Computed values

formula; space group; system; theory; remark; result
O3 V2(100) slab; C2/m; 19.9 Å thick; DFT-PBEsol; -; density of states N(E) averaged over approximately E_F ± 0.2 eV 0.528 states/eV per atom
Ni2 Pt1 Ru3(100) slab; Pmma; 3.7 Å thick; DFT-PBEsol; doubtful; density of states N(E) averaged over approximately E_F ± 0.2 eV 1.608 states/eV per atom
Cu2 Mg1 Pd3; -; (10-10)-oriented slab, approximately 7 Å thick, {211} in cubic notation, with silver replacing the outermost copper; hybrid DFT (HSE06); -; density of states N(E) averaged over approximately E_F ± 0.2 eV 0.193 states/eV per atom
Al2 Ir2 La1(100) slab; P4/nmm; 10.7 Å thick; optB88-vdW; doubtful; density of states N(E) averaged over approximately E_F ± 0.2 eV 0.609 states/eV per atom
Au2 In1 Sb1(110) slab; P4/mmm; 8.4 Å thick; rev-vdW-DF2; doubtful; density of states N(E) averaged over approximately E_F ± 0.2 eV 0.370 states/eV per atom
Ag2 V3(110) slab; I4/mmm; 8.5 Å thick; DFT-PBEsol; -; density of states N(E) averaged over approximately E_F ± 0.2 eV 0.804 states/eV per atom
Ga4 Ni3 Sr3(11-20) slab; R3m; 10.3 Å thick; hybrid DFT (HSE06); -; density of states N(E) averaged over approximately E_F ± 0.2 eV 0.470 states/eV per atom
Nb1 Ru3 Ti2(101) slab; P4/mmm; 8.7 Å thick; BEEF-vdW; -; density of states N(E) averaged over approximately E_F ± 0.2 eV 0.789 states/eV per atom
Sn1 V1 W1(110) slab; I4/mmm; 8.9 Å thick; DFT-PBEsol; -; "density of states N(E) averaged over approximately E_F ± 0.2 eV 0.989 states/eV per atom; spin polarisation in the vicinity of the Fermi level -1.49 %; maximum local spin moment 0.636 μ_B"
Ta4 Ti1 W5; P4/mmm; -; r²SCAN+SOC; -; density of states N(E) averaged over approximately E_F ± 0.2 eV 0.924 states/eV per atom
Cu1 P1 Y1(110) slab; I41md; 6.9 Å thick; WC; -; density of states N(E) averaged over approximately E_F ± 0.2 eV 0.462 states/eV per atom
Cu2 Sm1 Sn2; P4/nmm; -; DFT (r2SCAN); -; "density of states N(E) averaged over approximately E_F ± 0.2 eV 1.027 states/eV per atom; spin polarisation in the vicinity of the Fermi level 57.13 %; maximum local spin moment 5.346 μ_B"
TiW3; Immm; (010) surface, 4.4 Å film; r²SCAN+SOC; -; density of states N(E) averaged over approximately E_F ± 0.2 eV 1.132 states/eV per atom
ThPtAl; P-62m; (10-10) surface, 12.5 Å film; hybrid DFT (HSE06); -; density of states N(E) averaged over approximately E_F ± 0.2 eV 0.463 states/eV per atom
Au1 Pd3 Sn6; R-3m; -; DFT (r2SCAN); -; density of states N(E) averaged over approximately E_F ± 0.2 eV 0.326 states/eV per atom
Co2 Fe1(110) slab; C2/m; 3.4 Å thick; DFT (r2SCAN); -; "density of states N(E) averaged over approximately E_F ± 0.2 eV 0.675 states/eV per atom; spin polarisation in the vicinity of the Fermi level -54.58 %; maximum local spin moment 3.201 μ_B"